Computed values

yttrium lutetium tantalum oxide YLuTa2O8 (C2), +2.4% biaxial strain in (001), no Poisson relaxation / PBE / hole eff. mass (directional harmonic avg.): 1.827 m0 / energy relative to the unstrained structure: 12.41 meV per atom / mean in-plane stress (negative in compression): 6.548 GPa
magnesium zinc oxide Mg4ZnO5 (R-3m) / PW91 / hole eff. mass (directional harmonic avg.): 1.165 m0
tungsten molybdenum selenide W3MoSe8 (Pmm2), biaxially strained by +0.75% in the (010) plane / vdW-DF / hole eff. mass (directional harmonic avg.): 0.790 m0
ZrSiC2 (R3m) / r2SCAN+rVV10 / hole eff. mass (directional harmonic avg.): 0.804 m0
cadmium zinc oxide CdZn3O4 (Cm), uniaxially strained by +2% along [100], zero transverse strain / RPBE / hole eff. mass (directional harmonic avg.): 0.277 m0
SnPtS4 (Imma), +1.5% shear strain between [100] and [010] / PBE / hole eff. mass (directional harmonic avg.): 0.679 m0
H2O (P42nm), +1.2% uniaxial strain along [001] / GLLB-SC (remark: doubtful) / hole eff. mass (directional harmonic avg.): 3.172 m0
α-gallium orthoarsenate, biaxially strained by +2% in the (0001) plane / PBE (remark: doubtful) / hole eff. mass (directional harmonic avg.): 5.001 m0
In2GaAl3P2N4 (P1) / PBE / hole eff. mass (directional harmonic avg.): 0.672 m0
indium pyrosilicate (In2Si2O7) (C2/m) / rev-vdW-DF2 (remark: doubtful) / hole eff. mass (directional harmonic avg.): 2.110 m0
SnSiO4 (P21/c) / GLLB-SC / hole eff. mass (directional harmonic avg.): 1.418 m0
magnesium metasilicate (MgSiO3) (C2/m) / PBE / hole eff. mass (directional harmonic avg.): 2.775 m0